DFT results

| Crystal | Space group | Method | Remark | Result | lab value |
|---|---|---|---|---|---|
| AlB2-type MnB2 | P6/mmm | r²SCAN | - | density 5.38 g/cm³; energy above competing phases 3 meV/atom; cohesive energy 5.54 eV/atom; states at Fermi level 0.08 per eV per atom | density = 5.3 g/cm³ (hexagonal, 298 K) |
| Ni6InTe2 | I4mm | r²SCAN | - | volume 15.1 Å³/atom | - |
| junction between In$_{0.25}$Al$_{0.75}$As and In$_{0.5625}$Ga$_{0.4375}$As (substrate: InP(001)) | - | HSE06 + SOC | - | electron barrier from the first layer into the second -0.816 eV; hole barrier from the first layer into the second -0.336 eV; computed first layer's gap 1.75 eV; computed second layer's gap 0.601 eV | - |
| ML α-In$_{2}$Se$_{3}$ (tetrahedral In down) supported on Ti$_{3}$C$_{2}$Cl$_{2}$ | - | r²SCAN+rVV10 with HSE06 band edges | this method failed a lab check: a barrier's change between two contacts, against spectra | electron barrier 0.382 eV; hole barrier 1.16 eV | - |